First-principles data

ion-pair production in the gas phase (e + Al(CF3)Cl → Al(CF3)⁺ + Cl⁻ + e); r²SCAN-D4//ωB97X-D3(BJ) (remark: not checked against measurements); 0 K thermochemical threshold energy 8.60 eV
reaction Os(OH)3(g) + e⁻ → Os(OH)2⁺(g) + OH(g) + 2e⁻; B2GP-PLYP-D3(BJ)//ωB97X-D3(BJ) (remark: not checked against measurements; includes a large, rough spin-orbit shift; a ground state's spin is unsure); 0 K thermochemical threshold energy 11.46 eV
gas-phase dissociative ionization e⁻ + SiMe3(nPr) → SiMe2(nPr)⁺ + CH3 + 2 e⁻; r²SCAN-D4//ωB97X-D3(BJ) (remark: not checked against measurements); 0 K thermochemical threshold energy 9.73 eV
gas-phase dissociative electron attachment e⁻ + IrCp(NH3) → Ir(NH3)⁻ (as loosely held pieces) + Cp; PBE0-D3(BJ)//ωB97X-D3(BJ) (remark: not checked against measurements); 0 K thermochemical threshold energy 2.78 eV
the gas-phase dissociative ionization e⁻ + ZnEt(SMe) → ZnEt + SMe⁺ + 2 e⁻; r²SCAN-D4//ωB97X-D3(BJ) (remark: not checked against measurements); 0 K thermochemical threshold energy 12.31 eV
gas-phase dissociative electron attachment e⁻ + BMeBr2 → BMeBr + Br⁻; ωB97M-V//ωB97X-D3(BJ) (remark: not checked against measurements); 0 K thermochemical threshold energy 1.16 eV
dissociative (e,2e) ionization of gas-phase AsH2(SiH3) to SiH3⁺ and neutral AsH2; ωB97M-V//ωB97X-D3(BJ) (remark: not checked against measurements); 0 K thermochemical threshold energy 10.74 eV
CClI2⁺ + Cl + 2e⁻ channel in electron ionization of gaseous CCl2I2; r²SCAN-D4//ωB97X-D3(BJ); 0 K thermochemical threshold energy 10.23 eV
the gas-phase dissociative electron attachment e⁻ + IrH(PF3) → IrH + PF3⁻; CCSD(T)//ωB97X-D3(BJ) (remark: not checked against measurements; includes a large, rough spin-orbit shift); 0 K thermochemical threshold energy 2.89 eV
CH3CF2⁺ + H + 2e⁻ channel in electron ionization of gaseous CH3CHF2, parent molecule: 1,1-difluoroethane; PBE0-D3(BJ)//ωB97X-D3(BJ); 0 K thermochemical threshold energy 11.84 eV
the gas-phase dissociative ionization e⁻ + SiF2(NCO) → SiF2 + NCO⁺ + 2 e⁻; r²SCAN-D4//ωB97X-D3(BJ) (remark: not checked against measurements); 0 K thermochemical threshold energy 14.97 eV
gas-phase dissociative ionization e⁻ + TiCl2(OtBu) → TiCl(OtBu) + Cl⁺ + 2 e⁻; r²SCAN-D4//ωB97X-D3(BJ) (remark: not checked against measurements); 0 K thermochemical threshold energy 17.94 eV
the gas-phase dissociative electron attachment e⁻ + MoOCl(OEt) → MoO(OEt) + Cl⁻; r²SCAN-D4//ωB97X-D3(BJ) (remark: not checked against measurements); 0 K thermochemical threshold energy 0.80 eV
gas-phase EI fragmentation pathway CH2OH + e⁻ → HOCH + H⁺ + 2e⁻, parent molecule: hydroxymethyl radical; B2GP-PLYP-D3(BJ)//ωB97X-D3(BJ) (remark: not checked against measurements); 0 K thermochemical threshold energy 17.12 eV
formation of the loosely bound complex NCl2⁻ and a free Br atom by DEA to NCl2Br in the gas phase; ωB97M-V//ωB97X-D3(BJ) (remark: not checked against measurements); 0 K thermochemical threshold energy -1.14 eV
ion-pair production in the gas phase (e + CF2I2 → CF2I⁺ + I⁻ + e); CCSD(T)//ωB97X-D3(BJ) (remark: not checked against measurements); 0 K thermochemical threshold energy 7.11 eV
production of NH2⁻ plus TeBr by dissociative attachment of a free electron to vapor-phase TeBr(NH2); ωB97M-V//ωB97X-D3(BJ) (remark: not checked against measurements); 0 K thermochemical threshold energy 1.60 eV
SnH(CO)⁺ + H + 2e⁻ channel in electron ionization of gaseous SnH2(CO); PBE0-D3(BJ)//ωB97X-D3(BJ) (remark: not checked against measurements); 0 K thermochemical threshold energy 9.62 eV
gas-phase EI fragmentation pathway SbF2Cl + e⁻ → SbFCl + F⁺ + 2e⁻; ωB97M-V//ωB97X-D3(BJ) (remark: not checked against measurements); 0 K thermochemical threshold energy 22.19 eV
gas-phase dissociative electron attachment e⁻ + SiPhF3 → SiF3⁻ + Ph; ωB97M-V//ωB97X-D3(BJ) (remark: not checked against measurements); 0 K thermochemical threshold energy 2.23 eV
the gas-phase dissociative electron attachment e⁻ + FeI2(CO)2 → FeI2(CO)⁻ + CO; r²SCAN-D4//ωB97X-D3(BJ) (remark: not checked against measurements; a ground state's spin is unsure); 0 K thermochemical threshold energy -2.20 eV
gas-phase dissociative ionization e⁻ + PCl2(OSiMe3) → PCl(OSiMe3) + Cl⁺ + 2 e⁻; B2GP-PLYP-D3(BJ)//ωB97X-D3(BJ) (remark: not checked against measurements); 0 K thermochemical threshold energy 16.33 eV
gas-phase dissociative electron attachment e⁻ + SnMeBr3 → SnMeBr2 + Br⁻; PBE0-D3(BJ)//ωB97X-D3(BJ) (remark: not checked against measurements); 0 K thermochemical threshold energy -0.09 eV
loss of I⁻ from NiI(NH2) on gas-phase electron attachment to leave neutral Ni(NH2); CCSD(T)//ωB97X-D3(BJ) (remark: not checked against measurements; spin-contaminated); 0 K thermochemical threshold energy 0.00 eV